First-principles data

With MACE-MPA-0 (machine-learned potential), we obtain for alpha-sodium aluminate a volume of 9.8 Å³ per atom. Calculations on cesium tetrabromoaluminate(001) [Pnma, orthorhombic] (10.3 Å thick film) with PET-OMAD-S (machine-learned potential) yield a surface energy of 0.03 J/m². Calculations on C_O (4-fold site) in KNb4O5F [P4/mmm, tetragonal] (1-in-15 replacement) with PBEsol yield a substitution energy of 5.52 eV. Calculations on CrB-type scandium monosilicide(100) [Cmcm, orthorhombic] (7.9 Å thick film) with PBE yield a work function of 3.97 eV. Calculations on ordered Cd0.8Zn0.2Te(100) [Imm2, orthorhombic] (9.2 Å thick film) with PET-OMat-S (machine-learned potential) yield a surface energy of 0.19 J/m². Calculations on the (010) surface of Ca2SnGe [Amm2] (7.0 Å film) with r²SCAN yield a mean distance to the nearest neighbour of 2.884 Å, a distance between the film's outermost nuclei of 5.032 Å and a shortest distance between two atoms of 2.675 Å. Calculations on a neutral Ge vacancy (next to 3 Ge and 1 Sn) in SnSiGe2 [P3m1] (36-atom cell) with PBEsol yield a mean outward shift of the defect site's first shell of neighbours of -0.294 Å and a largest shift of a host atom of 0.730 Å. Calculations on a neutral F vacancy in cubic SrF2 [Fm-3m] (24-atom cell) with optB86b-vdW yield a net spin moment of the cell of 1 μB and a largest spin moment on one atom of 0.037 μB. Calculations on ScNbCo2Sb2(11-20) [R3m, rhombohedral] (8.3 Å thick film) with LDA yield a surface energy of 2.05 J/m². With r2SCAN+D3(BJ), we obtain for a sheet of alpha-MgCl2 [R-3m] (1 layer) an electron effective mass of 0.41 electron masses. Calculations on LiCAF(11-20) [P312, trigonal] (5.0 Å thick film) with PBEsol yield a calculated band gap of 6.23 eV. Experiment gives bulk LiCaAlF6 (P-31c) an optical gap of 10.7 eV (optical absorption edge). With HSE06, we obtain for the (10-10) surface of Sc2InGaO6 [P-3m1] (8.7 Å film) a calculated smallest direct gap of 3.579 eV. With MACE-MPA-0 (machine-learned potential), we obtain for P_S (site 1 of 5) in Zn6S5Se [Cm, monoclinic] (1-in-10 replacement) a substitution energy of 1.54 eV. With PBEsol, we obtain for MgCdIn4O8 [F-43m, cubic] a mean electronic relative permittivity of 4.468. Calculations on ordered Hf0.5Zr0.5N [P4/mmm, tetragonal] with PBE yield a volume of 11.8 Å³ per atom. Calculations on NaMoO2 [R-3m] with r²SCAN yield a density of states within about 0.2 eV of the Fermi level of 0.261 states/eV per atom and a mean Fermi velocity of 6.694 10⁵ m/s. With r2SCAN0, we obtain for AuHgTeI [Pmma, orthorhombic] a calculated band gap of 1.84 eV. With r2SCAN+D3(BJ), we obtain for TiPt2S2Se4 [Cm] a formation energy of -0.74 eV per atom. With PBE, we obtain for Hf2Ti2CN(010) [Cmmm, orthorhombic] (15.3 Å thick film) a density of states within about 0.2 eV of the Fermi level of 0.718 states/eV per atom. Calculations on the (110) surface of Ge2N2O [Cmc21] (19.7 Å film) with vdW-DF-cx yield an ionization energy of 6.56 eV. Calculations on Ni_Co in CoCuSi4 [R-3m, rhombohedral] (1-in-4 replacement) with PW91 (remark: doubtful: it includes the strain energy of another functional's geometry) yield a substitution energy of 0.51 eV. Calculations on Na_i× in Na3Ag2Cl5 [Immm, orthorhombic] (30-atom cell, chemical potentials of the pure elements) with r²SCAN yield a formation energy of 0.01 eV. Calculations on SnPtS2Se2 [P2/m, monoclinic] with GLLB-SC yield a hole mass (harmonic mean over directions) of 0.537 m_e. With PET-OMat-S (machine-learned potential), we obtain for Mn2CdSi [P4/mmm, tetragonal] a formation energy of -0.03 eV per atom. With PBEsol, we obtain for VTaO4 [I-4m2, tetragonal] a density of states within about 0.2 eV of the Fermi level of 0.490 states/eV per atom, a spin polarisation near the Fermi level of 90.63 % and a largest spin moment on one atom of 1.765 μB. Calculations on a neutral O vacancy in ZnO [F-43m] (32-atom cell) with HSE06@PBE yield a calculated widest gap near the Fermi level of 2.638 eV and a calculated gap between filled and empty levels of 2.638 eV. Experiment gives undoped ZnO (zinc blende, F-43m) a band gap of 3.27 eV. Calculations on InGaO3(0001) [R-3, rhombohedral] (4.7 Å thick film) with LDA yield an electron affinity of 4.45 eV. Calculations on a two-dimensional (2D) nanosheet of Ge2SbAlSe5 [P3m1, trigonal] (1 monolayer) with WC yield a calculated band gap of 0.70 eV. With r²SCAN, we obtain for ordered AlP0.4As0.6 [I-4m2, tetragonal] a lattice constant a of 3.956 Å and a lattice constant c of 27.96 Å. Calculations on C40 tantalum disilicide(0001) [P6422, hexagonal] (6.6 Å thick film) with PBE yield a density of states within about 0.2 eV of the Fermi level of 0.815 states/eV per atom. With PBEsol, we obtain for titanium arsenide(11-20) [P63/mmc, hexagonal] (9.0 Å thick film) a work function of 4.27 eV. Calculations on a (110) film of TiSnS4 (about 8 Å thick (on the ordered crystal's own axes)) with PBE yield an electron affinity of 5.46 eV.